Computed values

S at the asymmetric 60° grain boundary (-9 3 4)/(-5 -1 20) in C11b MoSi2, lowest arrangement found, 3.32 solute atoms per nm²
functional: PBEsol + Landauer transport
remark: the same calculation in r2SCAN missed its lab check on pure metals' clean boundaries; the solute changed the boundary's structure; a lower structure may exist; sensitive to the cell, as the crystal has few channels
increase in resistance-area product over the clean boundary: 11.9 fΩ m²
area-normalized resistance: 30.3 fΩ m²
1 − T̄ for electrons incident from the (-9 3 4) grain (T̄ = mean transmission probability): 79.3 %
1 − T̄ for electrons incident from the (-5 -1 20) grain (T̄ = mean transmission probability): 83.0 %
Landauer conductance per unit cross-sectional area: 0.02676 ×10¹⁵ S/m²

gas-phase dissociative ionization e⁻ + Pt(MeCp)Me → PtMe + MeCp⁺ + 2 e⁻
functional: r2SCAN-D4//ωB97X-D3(BJ)
remark: not checked against measurements; a ground state's spin is unsure
reaction threshold energy from thermochemistry at 0 K: 10.42 eV

B4 Al0.67Sc0.33N with 4.17% P occupancy of the anion site, σ = 0, single SQS configuration, Al32Sc16P2N46
functional: r2SCAN+rVV10
crystal density: 3.347 g cm⁻³
effective polar phonon frequency normal to the c axis: 593 cm⁻¹
effective polar phonon frequency for E ∥ c: 496 cm⁻¹

Si-I, rhodium substitutional, defects of charge +1 at 1×10²⁰ cm⁻³, 300 K, single-mode relaxation time approximation, no scattering by free electrons or holes
functional: r2SCAN + T-matrix and Boltzmann transport
remark: this method missed its lab check on dopants that give free carriers
50% accumulation frequency of the lattice thermal conductivity: 1.6 THz
phonon mean free path ℓ at which the normalised accumulated κ is 50%: 1000 nm

gas-phase reaction Ti(NMe2)3(OEt) → Ti(NMe2)2(OEt) + NMe2
functional: a collision-limit estimate on ωB97M(2)//PBE0-D3(BJ)
remark: not checked against measurements
upper bound on log10(k∞/s⁻¹) at 200 °C: -16.4
upper bound on log10(k∞/s⁻¹) at 300 °C: -10.0
upper bound on log10(k∞/s⁻¹) at 400 °C: -5.5

gas-phase reaction Se(NEtMe)2 + NH3 → Se(NH2)(NEtMe) + HNEtMe
functional: ωB97M(2)//PBE0-D3(BJ)
remark: not checked against measurements
heat of reaction at 298 K (ΔH, negative if exothermic): 15.9 kJ/mol

the gas-phase reaction HfI4 + C6H5OH → Hf(OC6H5)I3 + HI, second reactant: a molecular model of a phenolic hydroxyl; surface modeled: an oxidised carbon mask, or a resist
functional: PW6B95-D3(BJ)//ωB97X-D3(BJ)
remark: not checked against measurements
heat of reaction ΔH at 298 K: -12.9 kJ/mol

amorphous InGaZnO4 (a-InGaZnO4), O atom (bonded to 2 In, 1 Ga and 1 Zn; 2.95 Å from the defect) at an O vacancy holding one H (charge -1; as H on metal; the missing O was bonded to 3 In and 1 Ga; nearest metals In at 2.1 Å, In at 2.3 Å, Ga at 2.4 Å, In at 2.6 Å and Ga at 3.7 Å)
functional: LAK on r2SCAN geometries
remark: such values missed their lab check; a learned potential made the glass; metals trap two of the electrons, and in HSE06 such forms are almost never as stable as charge +1
NQCC C_Q for ¹⁷O: 3.61 MHz